crystal & symmetry & case & functional & remark & result \\
\hline
MgTl$_2$SiTe$_4$ & I$\bar{4}$2m & - & r2SCAN & - & cell volume per atom 32.5 Å³ per atom \\
Rb2NaRhI5Br & Cm & - & PBEsol & - & max. Γ phonon freq. (computed cell) 225.8 1/cm; ΔE$_{mix}$ vs. P$\bar{3}$m1 Rb$_2$NaRhBr$_6$ and P$\bar{3}$m1 Rb$_2$NaRhI$_6$ 1.825 meV atom⁻¹ \\
SnZrHfS$_6$ & R3 & - & vdW-DF2 & - & cell volume per atom 25.2 Å³ per atom \\
A15 Mo3Ge & Pm-3n & - & r2SCAN & - & max. Γ phonon freq. (computed cell) 262.0 1/cm \\
Ir$_2$Nb$_2$Sr & I4/mmm & - & PBEsol & - & single-crystal elastic constant C33 195.2 GPa; single-crystal elastic constant C44 50.30 GPa; Hill-averaged Poisson ratio 0.327; polycrystalline longitudinal elastic wave velocity v$_l$ 4.618 km s⁻¹; polycrystalline shear wave velocity 2.340 km s⁻¹; Debye temperature from elastic constants 283.9 K \\
NiTi & P21/m & +2.4% shear strain between [100] and [010] & PBEsol & doubtful: it relaxed to a cell whose proportions differ from the given one's by over 8% & lowest zone-center optical phonon frequency (negative if imaginary) 155.0 1/cm \\
FeTi$_2$H$_2$ & I4/mmm & - & HSE06 & - & lowest zone-center optical phonon frequency (negative if imaginary) 194.8 1/cm \\
InAg$_4$ & I4/m & - & SG4 & - & density of electronic states g(E) within roughly 0.4 eV on either side of the Fermi level 0.279 states/eV per atom \\
BeCu2SnS4 & I-4 & - & evGW@r²SCAN & - & computed VBM–CBM gap 1.72 eV \\
Se$_4$O$_9$ & R$\bar{3}$ & (0001) plane strained biaxially by -3%, remaining dimensions unchanged & HSE06+D3(BJ) & - & computed VBM–CBM gap 3.39 eV \\
CaBaAs$_2$ & P$\bar{6}$m2 & -1% axial strain in the [1$\bar{1}$00] direction & PET-OMat-S+D3(BJ) (machine-learned potential) & - & lowest zone-center optical phonon frequency (negative if imaginary) 85.63 1/cm \\
Ga$_3$Ba$_2$Si & P6/mmm & -1% isotropic strain within the (11$\bar{2}$0) plane & HISS & - & density of electronic states g(E) within roughly 0.4 eV on either side of the Fermi level 0.344 states/eV per atom; elastic strain energy 2.119 meV atom⁻¹; mean biaxial stress (tension positive) -1.222 GPa \\
Al$_2$InScN$_4$ & P2/m & - & PET-MAD-S 1.6 (machine-learned potential) & - & formation enthalpy -1.18 eV/atom \\
Pd$_4$YMg & F$\bar{4}$3m & - & HSEsol & - & cell volume per atom 17.3 Å³ per atom \\
Mg$_2$Li$_2$Sr$_3$P$_4$ & P$\bar{3}$m1 & - & HSE06 & - & single-crystal elastic constant C13 25.89 GPa; single-crystal elastic constant C33 89.39 GPa; single-crystal elastic constant C44 43.21 GPa; Hill-averaged Poisson ratio 0.185; polycrystalline longitudinal elastic wave velocity v$_l$ 5.985 km s⁻¹; polycrystalline shear wave velocity 3.721 km s⁻¹ \\
ZnPdCa$_4$ & P4/mmm & - & MS2 & - & density of electronic states g(E) within roughly 0.2 eV on either side of the Fermi level 0.681 states/eV per atom \\